DFT results

Crystal; Case; Theory; Remark; Result
the reaction CH3CH(CH3)OH* → CH3CH(CH2)OH* + H* on Ru(0001) precovered with 1.9 chd per nm²; 1.59 nm² cell, chd: 1,3-cyclohexadiene; harmonic transition-state theory on rev-vdW-DF2; "this method missed its lab check on clean surfaces' barriers; may be too fast, as any rise to the separated fragments isn't counted"; "log10 of the forward rate constant in s⁻¹ (200 °C) 5.5; log10 of the forward rate constant in s⁻¹ (300 °C) 6.6; log10 of the forward rate constant in s⁻¹ (400 °C) 7.5"
the reaction Hf(NH3)I2* → HfI2* + NH3* on Hf/N-terminated HfN(100); -; harmonic transition-state theory on RPBE//rev-vdW-DF2; -; "log10 of the forward rate constant in s⁻¹ (200 °C) 5.5; log10 of the forward rate constant in s⁻¹ (300 °C) 6.9; log10 of the forward rate constant in s⁻¹ (400 °C) 7.8; log10 of the backward rate constant in s⁻¹ (300 °C, per site at unit coverages) 6.2"
reaction AlH(hfac)* → Al(hfac)* + H* on Ir(111); hfac: hexafluoroacetylacetonate; harmonic transition-state theory on RPBE//rev-vdW-DF2; "a bond is so stretched that an adsorbate may be little more than its pieces; no saddle was found on the path"; "log10 of the forward rate constant in s⁻¹ (200 °C) 11.7; log10 of the forward rate constant in s⁻¹ (300 °C) 12.0; log10 of the forward rate constant in s⁻¹ (400 °C) 12.3"
ligand-dissociation step Rh(cyclo[C(CH₂)CHCHCHCH])* ⟶ Rh* + cyclo[C(CH₂)CHCHCHCH]* at the Rh(211) surface; -; harmonic transition-state theory on rev-vdW-DF2; "this method missed its lab check on barriers; an adsorbate's ring lies on the surface, and has nearly left its metal"; "log10 of the forward rate constant in s⁻¹ (200 °C) 7.8; log10 of the forward rate constant in s⁻¹ (300 °C) 8.7; log10 of the forward rate constant in s⁻¹ (400 °C) 9.3"
decomposition of Al(CH₃)₂Cl* to Al(CH₃)Cl* + CH₃* on CH₃-covered Al/Rh-terminated RhAl(110) at 7.9 CH₃/nm²; supercell area of 1.01 nm²; harmonic transition-state theory on rev-vdW-DF2; "this method missed its lab check on clean surfaces' barriers; may be too fast, as any rise to the separated fragments isn't counted"; "log10 of the forward rate constant in s⁻¹ (200 °C) -16.7; log10 of the forward rate constant in s⁻¹ (300 °C) -12.1; log10 of the forward rate constant in s⁻¹ (400 °C) -8.8; log10 of the reaction probability per collision from the gas (300 °C, if the layer doesn't block it) -24.7"
reaction SiH₃CH₃* → CH₃* + SiH₃* on Si-terminated C54-TiSi₂(111) precovered with 10.3 Cl per nm²; supercell area of 1.36 nm²; harmonic transition-state theory on RPBE//rev-vdW-DF2; "the surface itself rearranges; the layer rearranges into a lower form than its reference; the layer has a lower arrangement that the search missed; the barrier may be too high, as the path starts above the reactants' lowest state; counts from the reactant's rearranged layer; the top may be too high, as its layer is in a higher form than the reactant's; may include a further rebuilding of the surface; the reactant is unbound in this method, so this means little"; "log10 of the forward rate constant in s⁻¹ (200 °C) -32.6; log10 of the forward rate constant in s⁻¹ (300 °C) -25.1; log10 of the forward rate constant in s⁻¹ (400 °C) -19.8"
reaction Si2H6* → 2 SiH3* on Si-terminated tetragonal MoSi2(112) precovered with 3.6 (Cp) per nm²; supercell area of 1.65 nm²; harmonic transition-state theory on rev-vdW-DF2; "this method missed its lab check on clean surfaces' barriers; the barrier may be too high, as the path starts above the reactants' lowest state; the layer rearranges into a higher form than its reference, and a lower one may exist; the search may have missed a lower arrangement of the layer"; "log10 of the forward rate constant in s⁻¹ (200 °C) -5.6; log10 of the forward rate constant in s⁻¹ (300 °C) -2.7; log10 of the forward rate constant in s⁻¹ (400 °C) -0.6; log10 of the reaction probability per collision from the gas (300 °C, if the layer doesn't block it) -15.4"
CH₃CO* → CH₂CO* + H* on Al/Ru-terminated RuAl(110); -; harmonic transition-state theory on rev-vdW-DF2; this method missed its lab check on barriers; "log10 of the forward rate constant in s⁻¹ (200 °C) 8.6; log10 of the forward rate constant in s⁻¹ (300 °C) 9.4; log10 of the forward rate constant in s⁻¹ (400 °C) 9.9; log10 of the backward rate constant in s⁻¹ (300 °C, per site at unit coverages) 8.7"
the reaction CH3N(CH3)CH2CH* → N(CH3)2* + CH2CH* on Ni/Si-terminated NiSi(010) (axes b < a < c); -; harmonic transition-state theory on rev-vdW-DF2; this method missed its lab check on barriers; "log10 of the forward rate constant in s⁻¹ (200 °C) 5.6; log10 of the forward rate constant in s⁻¹ (300 °C) 7.1; log10 of the forward rate constant in s⁻¹ (400 °C) 8.2; log10 of the backward rate constant in s⁻¹ (300 °C, per site at unit coverages) 1.6"
SiI(ads) + H(ads) → HI(ads) + Si(ads) on Si-terminated HfSi(210) (axes b < c < a); -; harmonic transition-state theory on optB88-vdW//rev-vdW-DF2; "the same calculation in rev-vdW-DF2 missed its lab check on barriers; the path's real top is probably higher; only an estimate, as no saddle converged"; "log10 of the forward rate constant in s⁻¹ (200 °C, per site at unit coverages) 0.7; log10 of the forward rate constant in s⁻¹ (300 °C, per site at unit coverages) 2.9; log10 of the forward rate constant in s⁻¹ (400 °C, per site at unit coverages) 4.5; log10 of the backward rate constant in s⁻¹ (300 °C, per site at unit coverages) 11.1"
Al(C₂H₅)Cl* → AlCl* + C₂H₅* on aluminum-terminated D0₂₃-phase ZrAl₃(110); -; harmonic transition-state theory on rev-vdW-DF2; this method missed its lab check on barriers; "log10 of the forward rate constant in s⁻¹ (200 °C) 8.2; log10 of the forward rate constant in s⁻¹ (300 °C) 8.9; log10 of the forward rate constant in s⁻¹ (400 °C) 9.4; log10 of the backward rate constant in s⁻¹ (300 °C, per site at unit coverages) 11.9"
Cu(111)-mediated dissociation BH₂N(C(CH₃)(NCH(CH₃)₂))(CH(CH₃)₂)_ad → BHN(C(CH₃)(NCH(CH₃)₂))(CH(CH₃)₂)_ad + H_ad; -; harmonic transition-state theory on rev-vdW-DF2; "this method missed its lab check on barriers; a lower, chelated state may have been missed"; "log10 of the forward rate constant in s⁻¹ (200 °C) 7.3; log10 of the forward rate constant in s⁻¹ (300 °C) 8.3; log10 of the forward rate constant in s⁻¹ (400 °C) 9.1"
the reaction COH* → CO* + H* on Pt(111); -; harmonic transition-state theory on rev-vdW-DF2; this method missed its lab check on barriers; "log10 of the forward rate constant in s⁻¹ (200 °C) 4.2; log10 of the forward rate constant in s⁻¹ (300 °C) 5.7; log10 of the forward rate constant in s⁻¹ (400 °C) 6.8; log10 of the backward rate constant in s⁻¹ (300 °C, per site at unit coverages) 0.1"
BH₃(ads) → BH₂(ads) + H(ads) on Mo(110) at an I precoverage of 6.2 nm⁻²; supercell area of 1.12 nm²; harmonic transition-state theory on RPBE//rev-vdW-DF2; -; "log10 of the forward rate constant in s⁻¹ (200 °C) 12.3; log10 of the forward rate constant in s⁻¹ (300 °C) 12.5; log10 of the forward rate constant in s⁻¹ (400 °C) 12.6; log10 of the backward rate constant in s⁻¹ (300 °C, per site at unit coverages) 8.9"
elementary step AlI₄* + * → AlI₃* + I* on Al₃Ti(110) with Al termination; -; harmonic transition-state theory on rev-vdW-DF2; "this method missed its lab check on barriers; a pose with a barely broken bond is lower"; "log10 of the forward rate constant in s⁻¹ (200 °C) 7.2; log10 of the forward rate constant in s⁻¹ (300 °C) 8.1; log10 of the forward rate constant in s⁻¹ (400 °C) 8.7"
Al(C₂H₅)₃* → Al(C₂H₅)₂* + C₂H₅* on Br-precovered, Al-terminated Al₃Ta(110) (5.7 Br/nm²); supercell area of 1.4 nm²; harmonic transition-state theory on r²SCAN+rVV10//rev-vdW-DF2; "the same calculation in rev-vdW-DF2 missed its lab check on clean surfaces' barriers; an adsorbed state may be short-lived; the barrier may be far too high, as the path may not begin at the reactant's lowest pose; the layer rearranges into a higher form than its reference, and a lower one may exist; only an estimate, as no saddle converged; may be too fast, as any rise to the separated fragments isn't counted"; "log10 of the forward rate constant in s⁻¹ (200 °C) 6.6; log10 of the forward rate constant in s⁻¹ (300 °C) 7.8; log10 of the forward rate constant in s⁻¹ (400 °C) 8.6"